r2SCAN+rVV10 run on substrate-free Hf0.5Zr0.5O2 film with a thickness of 5 cation layers, cut parallel to the (111) plane of the polar Pca21 crystal, polar axis: c, ordering: alternate Hf and Zr planes, adsorbate loading per face: 6 H2O per 45 Å² (remark: not checked against measurements; includes the effect of the field from its faces' net charge) finished: excess normal force per unit width per face along the 7.14 Å cell edge (positive in tension) = -1.09 N/m, surface excess stress per side of the slab, at right angles to the 7.14 Å cell axis (negative if compressive) = -0.17 N/m, absolute off-diagonal in-plane component of the excess stress tensor per face, with one axis along the 7.14 Å cell edge = 0.16 N/m